{"formula": "CuO", "case": "2D sheet, on the lattice of SnO", "xc": "GGA-PBEsol", "lowest optical phonon at the zone centre (negative if imaginary) [cm⁻¹]": 118.2}
{"formula": "InScO₃", "sg": "R3, No. 146", "xc": "GGA-PBE", "lowest optical phonon at the zone centre (negative if imaginary) [cm⁻¹]": 116.5}
{"formula": "TeMoO₆", "sg": "P4mm, No. 99", "xc": "SevenNet-0 (machine-learned potential)", "lowest optical phonon at the zone centre (negative if imaginary) [cm⁻¹]": -116.5}
{"formula": "CuFeHf₂O₆", "sg": "R3, No. 146", "xc": "GGA-PBE", "lowest optical phonon at the zone centre (negative if imaginary) [cm⁻¹]": 74.12}
{"formula": "CdHgS₂", "sg": "R3m, No. 160", "case": "+1% uniaxial strain along [11-20]", "xc": "GGA-PBE", "lowest optical phonon at the zone centre (negative if imaginary) [cm⁻¹]": 31.34}
{"formula": "epsilon-FeSi", "sg": "P213", "case": "+1.6% uniaxial strain along [111], other dimensions held", "xc": "r2SCAN meta-GGA", "lowest optical phonon at the zone centre (negative if imaginary) [cm⁻¹]": 227.4}
{"formula": "ZrTiO₄", "sg": "I4̄m2, No. 119", "case": "-3% biaxial strain in the (001) plane", "xc": "rigid-ion Morse (force field)", "lowest optical phonon at the zone centre (negative if imaginary) [cm⁻¹]": 222.7}
{"formula": "CuZnO₂", "sg": "P3m1, No. 156", "xc": "GGA-PBEsol", "lowest optical phonon at the zone centre (negative if imaginary) [cm⁻¹]": 32.29}
{"formula": "La2InAl2Sb", "sg": "Imm2", "xc": "r2SCAN meta-GGA", "lowest optical phonon at the zone centre (negative if imaginary) [cm⁻¹]": -42.93}
{"formula": "RbVCl₃", "sg": "P6₃/mmc, No. 194", "case": "+1.5% biaxial strain in the (0001) plane", "xc": "GGA-PBE", "lowest optical phonon at the zone centre (negative if imaginary) [cm⁻¹]": 15.81}
{"formula": "KAuBr₂", "sg": "P3̄m1, No. 164", "xc": "optB88-vdW", "lowest optical phonon at the zone centre (negative if imaginary) [cm⁻¹]": 29.66}
{"formula": "KF", "sg": "Fm-3m", "case": "+2.4% biaxial strain in the (001) plane, other dimensions held", "xc": "MACE-MPA-0 (machine-learned potential)", "lowest optical phonon at the zone centre (negative if imaginary) [cm⁻¹]": 135.7}